| crystal | system | functional | ΔBE(C 1s) vs. gas-phase CH4 (reference C bonded to 4 H) [eV] |
|---|---|---|---|
| gaseous (tert-butyl)phosphine (PH2(tBu)) | C atom (bonded to 3 H and C; one of 3 alike), single molecule in vacuum | all-electron r2SCAN ΔSCF on r2SCAN+rVV10 geometries | -0.32 |